DFT results

When Al5Co4Pt [P4/mmm, #123] is calculated with HSE06, the near-Fermi-level density of states (DOS, window half-width ≈ 0.2 eV) is 0.131 states/eV per atom.

We ran PBEsol on the (0001) surface plane of Mg4Pt3 [R-3m, #166] (thickness t = 14.1 Å) (remark: doubtful) and found that its near-Fermi-level density of states (DOS, window half-width ≈ 0.2 eV) is 0.352 states/eV per atom.

We ran LDA on cubic Laves phase Rh2Yb (remark: 4f moments left out) and found that its near-Fermi-level density of states (DOS, window half-width ≈ 0.4 eV) is 1.076 states/eV per atom and its max. atomic spin moment m_s is 0.000 μ_B.

When ordered MgAs1.75P0.25 [P1, #1] is calculated with PBEsol, the polycrystalline longitudinal elastic wave velocity v_l is 4.483 km/s, the speed of sound (shear waves, polycrystal) is 2.214 km/s and the Debye temperature from elastic wave velocities is 248.7 K.

When Fr4Mg2Se3S [Cm] is calculated with PBEsol, the harmonic average of the effective mass of holes over crystal directions is 1.263 m_0 and the mixing enthalpy with respect to Ibam Fr2MgS2 and Ibam Fr2MgSe2 is 1.304 meV/atom.

We ran N12 on Ni3Zr2 [Cmce, #64] and found that its formation enthalpy is -0.4 eV atom⁻¹.

We ran r2SCAN on the (100) surface plane of AgBr2I [C2/m, #12] (thickness t = 11.0 Å) and found that its specific surface energy is 0.1 J/m2.

We ran rev-vdW-DF2 on a neutral Pd vacancy (11-fold site) in Pd5SSc [P4/mmm, #123] (28-atom cell, chemical potentials of the pure elements) (remark: doubtful: it includes the strain energy of another functional's geometry) and found that its ΔE_f is 1.0 eV.

When the (010) surface plane of Ge2PSc6Te3 [C2/m, #12] (thickness t = 5.9 Å) is calculated with BEEF-vdW (remark: doubtful: it includes the strain energy of another functional's geometry), the specific surface energy is 1.2 J/m2.

We ran PBEsol on Ni2Pb2Sn2Zn [Cm, #8] and found that its volume per atom is 20 Å^3/atom.

We ran r2SCAN on Mg replacing Tl in Ba2NbO6Tl [I4/m, #87] (substitution level 1/4) and found that its unit-cell parameter a is 5.918 Å, its c lattice constant is 8.396 Å, its average nearest-neighbor distance at the 6-coordinate dopant site is 2.166 Å and its ΔV/V (per-atom volumes) is -1.684 %.

When the (100) surface plane of Ga2Ni2Sr [P4/nmm, #129] (thickness t = 6.3 Å) is calculated with HSE06 (remark: doubtful: it includes the strain energy of another functional's geometry), the specific surface energy is 1.0 J/m2.

We ran PBEsol on Ba2CaO6U [P2_1/c, #14] and found that its calculated largest spacing between adjacent energy levels near the Fermi level is 2.251 eV and its calculated gap between the highest occupied and lowest unoccupied levels is 2.251 eV.

We ran optB86b-vdW on a neutral Sn vacancy (site 5 of 5) in Mg3Sn5O8 [Pm] (32-atom cell, from the pure elements) (remark: doubtful: it includes the strain energy of another functional's geometry) and found that its ΔE_f is 2.2 eV.

We ran PET-MAD-S 1.6+D3(BJ) (machine-learned potential) on the (100) surface plane of ordered BeHg0.5Zn1.5S3 [C2, #5] (thickness t = 5.6 Å) and found that its specific surface energy is 0.8 J/m2.

When W replacing Ag in AgAlS2 (silver thioaluminate) [P3m1, #156] (substitution level 1/9) is calculated with PBEsol (remark: doubtful: the moment doesn't fit the electron count, so bands are partly filled on this k-mesh), the total spin magnetic moment of the cell is 2.482 μ_B and the max. atomic spin moment m_s is 1.099 μ_B.

We ran r2SCAN+SOC on the (001) surface plane of Au3In [Pmmn, #59] (thickness t = 20.5 Å) and found that its near-Fermi-level density of states (DOS, window half-width ≈ 0.2 eV) is 0.290 states/eV per atom.

We ran r2SCAN on CrTe4V4 [I4/m, #87] and found that its volume per atom is 21 Å^3/atom.

When MnFe2Pd4Ni5 [P4/mmm] is calculated with optPBE-vdW, the near-Fermi-level density of states (DOS, window half-width ≈ 0.4 eV) is 0.928 states/eV per atom, the degree of spin polarisation around E_F is -40.82 % and the max. atomic spin moment m_s is 3.303 μ_B.

When K2Pt [Fm-3m, #225] is calculated with PET-MAD-S 1.6 (machine-learned potential), the volume per atom is 36 Å^3/atom.

We ran PBEsol on a neutral B vacancy in Al3B2Ru4 [P4/mmm, #123] (supercell size: 36 atoms) and found that its near-Fermi-level density of states (DOS, window half-width ≈ 0.4 eV) is 0.418 states/eV per atom.

When Hf replacing Bi (site 2 of 2) in triclinic bismuth orthotantalate (substitution level 1/4) is calculated with PBEsol (remark: doubtful: the cell isn't fully relaxed), the total spin magnetic moment of the cell is 0.130 μ_B and the max. atomic spin moment m_s is 0.017 μ_B.

We ran r2SCAN on GaMgPd [P-62m, #189] and found that its formation enthalpy is -0.6 eV atom⁻¹.

When In5Pd6Zn [C2/m, #12] is calculated with MACE-MPA-0 (machine-learned potential) (remark: without LO-TO splitting), the highest-frequency Γ mode without LO–TO splitting is 165 cm⁻¹.